| compound | symmetry | case | method | result |
|---|---|---|---|---|
| tetragonal LiPbBi2 | P4/mmm | - | DFT-r2SCAN | volume 28 A^3/atom |
| Tl4Sn2SiO3(PO4)2 | P21 | - | G₀W₀@r2SCAN (with r2SCAN's spin-orbit coupling added) | calculated minimum direct band gap (G0W0+SOC) 4.12 eV; calculated difference between the direct and fundamental band gaps (G0W0+SOC) 0.00 eV |
| BaSrBiTaO6 | P21 | temperature: 300, carriers: holes, doping: 19 | DFT-r2SCAN | AMSET-calculated p-type mobility at room temperature along the axis with the second-highest mobility 18 cm²/Vs; relative contribution of polar optical phonons to hole scattering in the pure crystal at room temperature 93 %; hole POP scattering rate at room temperature (undoped crystal) 93.7 per ps; μp from AMSET at room temperature and 10¹⁹ holes/cm³ 31 cm²/Vs; electrical conductivity σ computed with AMSET for 10¹⁹ cm⁻³ hole doping at room temperature 49 S/cm; DP constant for holes 3.5 eV |
| tetragonal Mg2MnSbN | P4/mmm | - | DFT-r2SCAN | maximum atomic magnetic moment μ_max 3.77 μ_B; μ_0M_s 0.00 T; energy by which FM order is favored over the best competing order -152.6 meV per magnetic atom |
| RuRhSb2 | P21/m | element: Sb | PBEsol, harmonic | PBEsol rms displacement of Sb along one axis at 298 K 0.065 Å |
| hexagonal Mg2BeP2 | P6_3/mmc | - | DFT-r2SCAN | calculated VBM–CBM gap 1.3 eV |
| HfTaTc | Cmcm | - | DFT-PBEsol | formation energy -0.4 eV/atom |
| LaAl3S6 | R3 | - | DFT-r2SCAN | volume 22 A^3/atom |